Simulation summary

rock-salt scandium bismuthide (Fm-3m, No. 225)
functional: r2SCAN
formation energy per atom: -0.86 eV per atom

orthorhombic KLaSn2O6 (Amm2, No. 38), -1% equibiaxial strain in (010)
functional: PBE
remark: doubtful
directionally averaged hole effective mass (harmonic mean): 1.957 m₀

W2Mo2SeTe7 (P3m1), -1% biaxial strain in the (0001) plane
functional: rev-vdW-DF2
lattice strain perpendicular to the (0001) planes: 0.485 %

rhombohedral SrSnBr2I2 (R3m, No. 160)
functional: rev-vdW-DF2
directionally averaged hole effective mass (harmonic mean): 2.132 m₀